Calculated properties

Calculations on LiNdO2 (P2_1/c) with r²SCAN yield an ε_elec from r2SCAN of 4.10.